## Mo₂NiO₆ (Pnnm)
r2SCAN+U results
D_calc: 5.82 g/cc
formation energy ΔE_cp relative to the most competing phases: 11 meV atom⁻¹

## Cs4Rb2Se3 (P42/mnm)
GGA-PBE results
D_calc: 2.93 g/cc
formation energy ΔE_cp relative to the most competing phases: 88 meV atom⁻¹
E_coh: 2.35 eV/atom